Calculated properties

Calculations on the (21-31) surface of Zr2Sn [P-62m] with r2SCAN yield a γ_surf of 1.7 J/m².